PBE+D3(BJ) predicts that W2Se3Te (P-3m1) has a unit-cell parameter a of 3.333 Å and a c of 26.07 Å. vdW-DF-cx gives a (11-20) film of LaLuO3 (about 8 Å thick (on the ordered crystal's own axes)) an E<sub>vac</sub> − E<sub>CBM</sub> of 1.7 eV. DFT (PBEsol) predicts that orthorhombic Mo<sub>2</sub>W(0 0 1) surface (Fmmm) (film thickness 20.0 Å) has a mean density of states in a window of roughly ±0.2 eV centred on E<sub>F</sub> of 0.714 states/eV per atom. revPBE predicts that MnP-type GePt(0 1 0) surface (Pnma) (film thickness 7.4 Å) has a work function Φ of 4.5 eV.